We ran r²SCAN on zirconium niobium arsenide (ZrNbAs) (space group I4/mmm, no. 139) and found that its calculated density is 7.771 g cm⁻³, its average nearest-neighbor distance ⟨dNN⟩ is 2.764 angstrom, its lattice parameter a is 3.906 angstrom, its c is 14.51 angstrom and its average nearest-neighbor distance at the 9-coordinate As site is 2.794 angstrom.

We ran r²SCAN on the La-Ag-Au compound La2AgAu (space group R-3m, no. 166) and found that its calculated density is 7.904 g cm⁻³, its average nearest-neighbor distance ⟨dNN⟩ is 3.115 angstrom, its lattice parameter a is 4.212 angstrom, its c is 23.91 angstrom and its average nearest-neighbor distance at the 6-coordinate Ag site is 3.203 angstrom.

When copper silver aluminum oxide (CuAgAl2O4) (space group P-3m1, no. 164) (2 + 2 superlattice) is calculated with r²SCAN, the calculated density is 5.747 g cm⁻³, the average nearest-neighbor distance ⟨dNN⟩ is 1.918 angstrom, the lattice parameter a is 2.863 angstrom, the c is 23.56 angstrom, the mean nearest-neighbour (NN) distance of silver for a coordination number of 2 is 2.110 angstrom and the mean nearest-neighbour (NN) distance of copper for a coordination number of 2 is 1.866 angstrom.

When the Cs-Rb-Au-Bi compound Cs3RbAu2Bi2 (space group Pm, no. 6) is calculated with r²SCAN, the calculated density is 6.176 g cm⁻³, the average nearest-neighbor distance ⟨dNN⟩ is 3.203 angstrom, the lattice parameter a is 6.720 angstrom, the unit cell dimension b is 7.439 angstrom, the c is 7.505 angstrom and the β (conventional cell) is 111.8 °.

When iridium tungsten oxide (IrWO4) (space group I4_1md, no. 109) is calculated with r²SCAN, the calculated density is 11.01 g cm⁻³, the average nearest-neighbor distance ⟨dNN⟩ is 1.959 angstrom, the lattice parameter a is 6.472 angstrom, the c is 6.340 angstrom, the mean nearest-neighbour (NN) distance of iridium for a coordination number of 6 is 2.032 angstrom and the mean nearest-neighbour (NN) distance of tungsten for a coordination number of 6 is 1.984 angstrom.

We ran r²SCAN on Co4P4SeS3 (space group R3, no. 146) and found that its calculated density is 5.479 g cm⁻³, its average nearest-neighbor distance ⟨dNN⟩ is 2.199 angstrom, its lattice parameter a is 7.724 angstrom, its c is 9.412 angstrom, its mean nearest-neighbour (NN) distance of selenium for a coordination number of 4 is 2.311 angstrom and its mean nearest-neighbour (NN) distance of sulfur for a coordination number of 4 is 2.260 angstrom.

When TiMnRhSi (space group F-43m) is calculated with r²SCAN, the calculated density is 7.734 g cm⁻³, the average nearest-neighbor distance ⟨dNN⟩ is 2.536 angstrom, the lattice parameter a is 5.856 angstrom and the average nearest-neighbor distance at the 8-coordinate Si site is 2.536 angstrom.

When K2CaGeO4 (space group I-4, no. 82) is calculated with r²SCAN, the calculated density is 3.038 g cm⁻³, the average nearest-neighbor distance ⟨dNN⟩ is 2.070 angstrom, the lattice parameter a is 5.911 angstrom, the c is 7.976 angstrom and the average nearest-neighbor distance at the 4-coordinate Ca site is 2.211 angstrom.